Calculated properties

r²SCAN ΔSCF predicts that an O atom (of a hydroxyl; neighbours Zn at 1.92 Å (which has 4 O), Zn at 1.93 Å (3 O); H at 0.994 Å; 0.99 Å from the defect) at interstitial H (charge -1; as a hydroxyl; nearest metals Zn at 2.5 Å, Zn at 2.5 Å, Zn at 2.5 Å, Zn at 2.6 Å and Zn at 3.1 Å) in amorphous In-Zn oxide (In:Zn = 1:5) (remark: a learned potential made the glass; it may ionize in a larger cell; metals trap two of the electrons, and in HSE06 such forms are almost never as stable as charge +1; without the cell's charged background, about 0.2 eV higher per unit of positive charge) has a core-level O 1s binding-energy shift (relative to its element's mean in the defect-free film) of 0.29 eV. PBEsol ΔSCF on r²SCAN+rVV10 geometries predicts that a surface Hf atom (bonded to 4 O and 2 F, and to F of the adsorbate; 1.5 Å below the adsorbate-free surface's top heavy atom) beside reacted NF3 (split into NO (with O from the slab, with no bond to the surface) and 3 × F (on Hf)) on fluorinated (001) surface of monoclinic HfO2 with a bridging F coverage of 7.6 nm⁻² (coverage 0.95 per nm²) (remark: its lab check passed, but had no case like this; one of several forms of this termination; the surface is metastable, as it has a lower form; its calibration, in a metal, may not carry over; other products may be lower; less sure for a transition metal in a compound) has a core-level Hf 4f7/2 binding energy (from the vacuum level of the adsorbate-free surface, calibrated to one measured line) of 23.10 eV. r²SCAN predicts that interstitial La in amorphous In2O3 (charge +3, mean over cells) (remark: not checked against measurements; a learned potential made the glass; a lower path may be missing) has a barrier to migrate 10 Å from its lowest site of 3.97 eV. rev-vdW-DF2//r²SCAN+rVV10 predicts that the ligand transfer F* + Al(CH3)3 → CH3* + AlF(CH3)2, which hands CH3 to a top Y atom (originally bonded to 3 O and 3 F) on fluorinated bixbyite Y2O3(111) with 3.1 F/nm² (1.94 nm² cell) (remark: not checked against measurements) has a reaction energy (from the separated reactants to the separated products) of 0.87 eV, a reaction energy (from the separated reactants to the adsorbed products, before desorption) of -1.62 eV and a desorption energy of the gaseous product of 2.49 eV. r²SCAN on r²SCAN+rVV10 geometries gives a C atom (bonded to 3 H and N; one of 2 alike) of intact adsorbed HNMe2 on bare Co(0001) (coverage 1.19 per nm²) a Bader charge of C (ground state) of 0.28 e, a Bader charge of C (with the core hole, counting its charge) of -0.82 e and an adsorbate's gain of Bader electrons with the core hole (which overstates the charge transfer) of 0.37. HSE06 on r²SCAN geometries gives an In atom (bonded to 6 O at 2.12 to 2.41 Å) in amorphous In-Ga-Zn-O (In:Ga:Zn = 4:1:1) (defect-free, quenched sample 7) (remark: such values missed their lab check, which had only other elements; a learned potential made the glass) a quadrupole coupling C_Q of ¹¹⁵In of 144 MHz. r²SCAN on r²SCAN+rVV10 geometries gives the adsorbed product of the step O-H* + SiCl4 → O-SiCl3* + HCl on anatase TiO2(001) hydroxylated to 4.7 terminal OH groups/nm² (coverage 0.78 per nm²) (remark: the real surface's full reconstruction is left out; the product may have lower forms) a shift of the vacuum level by the adsorbate (relative to the adsorbate-free surface) of 0.15 eV. LAK on r²SCAN geometries gives a Ga atom (neighbours O at 1.86, 1.91, 2.02 and 2.07 Å; nearest metal Ga at 2.82 Å; 1.81 Å from the defect) with the most spin in its sphere at an O vacancy with one H 3.3 Å away (charge 0; as H on metal; the missing O was bonded to 3 Ga; the metals nearest to the vacant site are Ga at 1.4 Å, Ga at 1.8 Å, Ga at 2.2 Å, Ga at 3.2 Å and Ga at 3.6 Å) in non-crystalline In-Ga oxide of metal composition In:Ga = 1:5 (remark: a learned potential made the glass; this form is never the stable one in HSE06) a net s spin on the atom (in its PAW sphere) of 0.094 electrons, a net p spin on the atom (in its PAW sphere) of 0.095 electrons and a net d spin on the atom (in its PAW sphere) of 0.012 electrons. PW6B95-D3(BJ)//ωB97X-D3(BJ) gives the reactant-side complex of gas-phase oxygen transfer CoCl2 + N2O → CoOCl2 + N2 (quartet) (remark: not checked against measurements) an enthalpy at 298 K relative to the separated reactants of -24.6 kJ/mol. r²SCAN ΔSCF on r²SCAN+rVV10 geometries predicts that a C atom (in CO; bonded to O, and to 3 Cu of the surface) of reacted Fe(CO)5 (split into C4FeO4 (on Cu) and CO (on Cu)) on pristine Cu(111) (coverage 1.14 per nm²) (remark: not checked against measurements; other products may be lower) has a core-level C 1s binding-energy shift (relative to C bonded to O and Fe in gaseous Fe(CO)5, a mean over 5 such atoms, after adding the adsorbate-free surface's work function) of -3.45 eV, an initial-state part of the C 1s shift (relative to C bonded to O and Fe in gaseous Fe(CO)5, a mean over 5 such atoms, after adding the adsorbate-free surface's work function) of -0.01 eV and a final-state (screening) part of the C 1s shift (relative to C bonded to O and Fe in gaseous Fe(CO)5, a mean over 5 such atoms, after adding the adsorbate-free surface's work function) of -3.44 eV. r²SCAN-D4/SMD//B3LYP-D4 with no outer waters and a literature proton hydration energy gives the equilibrium [In(C4H4O6)(H2O)4]⁺ + H2O ⇌ [In(C4H4O6)(OH)(H2O)4] + H⁺ in aqueous solution (ligand, in any protonation state: L-tartrate) (remark: the same calculation in ωB97M-V/SMD missed its lab check; the method's mean absolute error on like measurements is 4.0 log units) a pKa at 25 °C of 1.0. DD-r²SCAN predicts that a Zn-for-Ga substitution neighboring a Mg-for-Ga substitution in GaN (in its lowest form at each charge) (remark: its two charges lie on unlike sites or axes; not checked against measurements) has a transition level above valence band (0/-1) of 0.47 eV, a pressure coefficient of the transition level's height above the valence band (0/-1) of 1 meV/GPa and a pressure coefficient of the transition level's depth below the conduction band (0/-1) of 36 meV/GPa. ωB97X-D3(BJ) predicts that the gas-phase silylation Hf(N(CH3)2)3Cp + SiH4 → Hf(N(CH3)2)3(SiH3) + CpH has an activation entropy at 298 K and 1 bar (from separated reactants, singlet path) of -147.2 J/(mol K) and a zero-point contribution to the activation enthalpy (from separated reactants, singlet path) of 1.1 kJ/mol. LDA + Kubo-Greenwood on PBEsol geometries gives Pd randomly substituted for Ni in NiSi [Pnma, no. 62] (12.0 per 100 lattice sites, or 24% of the Ni sites, atoms at rest, averaged over directions) (remark: the extrapolation to zero broadening is over 20% unsure) a residual resistivity of 10.4 μΩ cm and a residual resistivity per defect concentration of 0.87 μΩ cm per % of sites. PBEsol ΔSCF on r²SCAN+rVV10 geometries gives a C atom (bonded to 2 H and 2 C; one of 2 alike) of intact adsorbed BuOH on pristine Mo(110) (coverage 0.89 per nm²) (remark: not checked against measurements) a core-level C 1s binding-energy shift (relative to C bonded to 2 H and 2 C in gaseous BuOH, a mean over 2 such atoms, after adding the adsorbate-free surface's work function) of -0.67 eV. HSE06 gives dangling bond on a C atom bonded to three C, near the interface of SiO2 on diamond(111) (0.7 Å into the diamond from interface 2, total charge 0, reaction: C• + H2 → C-H + H) (remark: one path at one site in one model; not checked against measurements) a forward barrier of 0.46 eV, a reverse barrier of 0.52 eV and a reaction energy (final less initial state) of -0.06 eV.